Calculated properties

- AcPO4 (I4_1/a): DFT-r2SCAN average volume per atom 13.2 A^3/atom
- Hg3Sb2OF6 (C2): r2SCAN with independent particles and HSE06's gap, at long wavelengths long-wavelength birefringence in the independent-particle approximation 0.518, zero-frequency IPA refractive index n(0) 1.94